Computed values

HSE06 predicts that a missing oxygen atom complexed with a missing oxygen atom in alpha-aluminium oxide [R-3c, no. 167] (charge +1, spin 1/2, about Ci symmetry, nucleus: Al with 5 O at 1.80 to 1.97 Å, 2.92 Å from the atom with the most spin, mean of 2 alike) has a ²⁷Al quadrupolar coupling constant of 5.11 MHz, an asymmetry parameter η of 0.39, an integrated spin magnetization in the atom's Voronoi volume of 0.079 electrons, a s contribution to the site's PAW-sphere spin magnetisation of 0.003 electrons, a p-orbital spin population in the atom's PAW sphere of 0.009 electrons and a d-orbital spin population in the atom's PAW sphere of 0.006 electrons.